formula	system	functional	remark	adsorption energy (negative if bound) [eV]
(3-aminopropyl)triethoxysilane adsorbed on bare RuO2(110)	molecularly adsorbed at 0.85 per nm²	vdW-DF2	the same calculation in r2SCAN+rVV10 missed its lab check; at best metastable, as a reacted form is lower in r2SCAN+rVV10	-3.01
ZrCl4 adsorbed on a free monolayer of WS2	coverage 0.72 per nm², intact	HSE06-D3//r2SCAN+rVV10	not checked against measurements	-0.81
CH$_3$Cl adsorbed on the α-cristobalite SiO$_2$ (101) surface (4.9 single silanols nm⁻²)	molecularly adsorbed at 0.61 per nm²	RPBE-D3//r2SCAN+rVV10	the same calculation in r2SCAN+rVV10 missed its lab check	-0.35
AlEt3 adsorbed on Si(100)-(2×1), with one Cl on each dimer atom	molecularly adsorbed at 0.85 per nm²	HSE06-D3//r2SCAN+rVV10	not checked against measurements; counts from the monomer, though the vapour can be largely dimers; at best metastable, as a reacted form is lower in r2SCAN+rVV10	-0.60